First-principles data

formula & case & functional & remark & result \\
\hline
SiO2 on Si0.75Ge0.25(001) strained to Si & Si dangling bond (backed by two Si and one Ge, a model of the Pb1 centre) near the interface, 1.0 Å into the Si0.75Ge0.25 from interface 1, total charge 0, reaction: Si• + H2O → Si-OH + H & DFT (r2SCAN) & one path at one site in one model; the released atom ends up bonded, not free; an end point may not be fully relaxed; not checked against measurements & EIS − E(DB⁰) − E(H₂O, gas) -0.33 eV; transition-state energy relative to the isolated neutral dangling bond and gas-phase H₂O 1.58 eV; energy of the reaction-path end point relative to the neutral dangling bond and H₂O at infinite separation -0.30 eV \\
a Si dangling bond (backed by three C) near the interface of Al2O3 on 4H-SiC(0001) & 0.8 Å into the 4H-SiC from interface 1, the Si face, (0001), of 4H-SiC against Al2O3, total charge 0, reaction: Si• + H2O → Si-OH + H & RPBE & one path at one site in one model; an end point may not be fully relaxed; not checked against measurements & EIS − E(DB⁰) − E(H₂O, gas) 0.54 eV \\
•Si≡Si3 defect near the HfO₂/Si(001) interface & 0.6 Å into the Si from interface 1, the upper (001) face of Si against HfO2, total charge 0, reaction: Si• + H2O → Si-OH + H & RPBE & one path at one site in one model; the released atom ends up bonded, not free; an end point may not be fully relaxed; not checked against measurements & EIS − E(DB⁰) − E(H₂O, gas) 0.67 eV; energy of the reaction-path end point relative to the neutral dangling bond and H₂O at infinite separation 0.74 eV \\
Si DB with three Si nearest neighbours near the interface of Si(001)/SiO₂/HfO₂ & 0.6 Å into the Si from interface 4, the lower (001) face of Si against SiO2, total charge 0, reaction: Si• + H2O → Si-OH + H & HISS & one path at one site in one model; the released atom ends up bonded, not free; not checked against measurements & EIS − E(DB⁰) − E(H₂O, gas) 0.11 eV; transition-state energy relative to the isolated neutral dangling bond and gas-phase H₂O 1.47 eV; energy of the reaction-path end point relative to the neutral dangling bond and H₂O at infinite separation 0.44 eV \\
Ge dangling bond backed by two Si and one Ge near the interface of SiO₂ on relaxed Si₀.₂₅Ge₀.₇₅(001) & 1.4 Å into the Si0.25Ge0.75 from interface 1, total charge 0, reaction: Ge• + H2O → Ge-OH + H & DFT (r2SCAN) & one path at one site in one model; the released atom ends up bonded, not free; not checked against measurements & EIS − E(DB⁰) − E(H₂O, gas) -0.07 eV; transition-state energy relative to the isolated neutral dangling bond and gas-phase H₂O 1.39 eV; energy of the reaction-path end point relative to the neutral dangling bond and H₂O at infinite separation 0.43 eV \\
a Ga dangling bond (backed by three N) near the interface of SiO2 on the polar faces of Al0.25Ga0.75N & 0.6 Å into the Al0.25Ga0.75N from interface 1, the metal face, (0001), of Al0.25Ga0.75N against SiO2, total charge 0, reaction: Ga• + H2O → Ga-OH + H & HISS & one path at one site in one model; the released atom ends up bonded, not free; an end point may not be fully relaxed; may include a change elsewhere in the stack; the reactants have a lower arrangement; not checked against measurements & EIS − E(DB⁰) − E(H₂O, gas) -1.56 eV \\
a C dangling bond (backed by three Si) near the interface of SiO2 on the polar faces of 4H-SiC & 0.8 Å into the 4H-SiC from interface 2, the C face, (000-1), of 4H-SiC against SiO2, total charge 0, reaction: C• + H2O → C-OH + H & HISS & one path at one site in one model; the released atom ends up bonded, not free; an end point may not be fully relaxed; the path dips below its start; not checked against measurements & EIS − E(DB⁰) − E(H₂O, gas) -0.14 eV \\
N3≡Si• dangling bond near the Si₃N₄/GaN polar-face interfaces & 1.0 Å into the amorphous Si3N4 from interface 2, the N face, (000-1), of GaN against Si3N4, total charge 0, reaction: Si• + H2O → Si-OH + H & hybrid DFT (HSE06) & one path at one site in one model; the released atom ends up bonded, not free; not checked against measurements & EIS − E(DB⁰) − E(H₂O, gas) 0.71 eV; transition-state energy relative to the isolated neutral dangling bond and gas-phase H₂O 1.02 eV \\
a Si dangling bond (backed by three O) near the interface of SiO2 on Si(001) (model 2) & 2.6 Å into the amorphous SiO2 from interface 1, total charge 0, reaction: Si• + H2O → Si-OH + H & RPBE & one path at one site in one model; not checked against measurements & EIS − E(DB⁰) − E(H₂O, gas) 0.32 eV; transition-state energy relative to the isolated neutral dangling bond and gas-phase H₂O 1.39 eV; energy of the reaction-path end point relative to the neutral dangling bond and H₂O at infinite separation 0.28 eV \\
Ge dangling bond backed by two O and one Ge near the GeO₂/Ge(001) interface (model 2) & 1.1 Å into the amorphous GeO2 from interface 1, total charge 0, reaction: Ge• + H2O → Ge-OH + H & RPBE & one path at one site in one model; the released atom ends up bonded, not free; an end point may not be fully relaxed; the path dips below its start; not checked against measurements & EIS − E(DB⁰) − E(H₂O, gas) 0.57 eV \\
Si dangling bond with two Si and one O back bonds near the Si(001)/Al₂O₃ interface & 0.6 Å into the Si from interface 2, the lower (001) face of Si against Al2O3, total charge 0, reaction: Si• + H2O → Si-OH + H & r2SCAN+rVV10 & one path at one site in one model; the released atom ends up bonded, not free; not checked against measurements & EIS − E(DB⁰) − E(H₂O, gas) -1.31 eV \\
an As dangling bond (backed by one Al, one Ga and one In) near the interface of Al2O3 on As-terminated In0.5Ga0.5As(001) & 1.1 Å into the In0.5Ga0.5As from interface 1, the upper As-terminated (001) face of In0.5Ga0.5As against Al2O3, total charge 0, reaction: among the atoms of As• + H2O, a step that breaks O-H and forms As-H & LC-ωPBE & one path at one site in one model; may include a change elsewhere in the stack; not checked against measurements & EIS − E(DB⁰) − E(H₂O, gas) -0.55 eV \\
N3≡Si• dangling bond near the Si₃N₄/Al₀.₂₅Ga₀.₇₅N polar-face interfaces & 1.0 Å into the amorphous Si3N4 from interface 2, the N face, (000-1), of Al0.25Ga0.75N against Si3N4, total charge 0, reaction: Si• + H2O → Si-OH + H & LC-ωPBE & one path at one site in one model; the released atom ends up bonded, not free; not checked against measurements & EIS − E(DB⁰) − E(H₂O, gas) -0.07 eV; transition-state energy relative to the isolated neutral dangling bond and gas-phase H₂O 1.24 eV; energy of the reaction-path end point relative to the neutral dangling bond and H₂O at infinite separation 0.36 eV \\
•Ge≡Ge3 defect near the Al₂O₃/Ge(001) interface & 0.6 Å into the Ge from interface 2, the lower (001) face of Ge against Al2O3, total charge 0, reaction: Ge• + H2O → Ge-OH + H & RPBE & one path at one site in one model; the bonds that change differ from those named; the released atom ends up bonded, not free; the start is hardly a minimum; not checked against measurements & EIS − E(DB⁰) − E(H₂O, gas) 0.20 eV \\
arsenic dangling bond with two Ga back-bond neighbors near the interface between Al₂O₃ and As-terminated GaAs(001) & 0.7 Å into the GaAs from interface 1, the upper As-terminated (001) face of GaAs against Al2O3, total charge 0, reaction: among the atoms of As• + H2O, a step that breaks O-H and forms As-H and Al-O & r2SCAN+rVV10 & one path at one site in one model; the reactants have a lower arrangement; not checked against measurements & EIS − E(DB⁰) − E(H₂O, gas) -1.01 eV \\
a Si dangling bond (backed by three O) near the interface of SiO2 on Si0.5Ge0.5(001) strained to Si & 3.6 Å into the amorphous SiO2 from interface 2, total charge 0, reaction: Si• + H2O → Si-OH + H & LC-ωPBE & one path at one site in one model; an end point may not be fully relaxed; the path dips below its start; not checked against measurements & EIS − E(DB⁰) − E(H₂O, gas) -0.17 eV \\